Within DFT-r2SCAN, an H atom (neighbours Ga at 1.61 Å (which has 3 O), Zn at 1.74 Å (3 O); nearest O at 2.77 and 2.81 Å) at an O vacancy holding one H (charge 0; as H on metal; the missing O was bonded to 1 Ga and 3 Zn; nearest metals Ga at 1.6 Å, Zn at 1.8 Å, Zn at 2.2 Å, Zn at 3.7 Å and Zn at 3.8 Å) in InGaZnO4 in a low-density amorphous state at 4.75 g/cm³ (remark: a learned potential made the glass; this form is never the stable one in HSE06) is found to have a local s spin magnetization inside the PAW sphere of 0.001 electrons.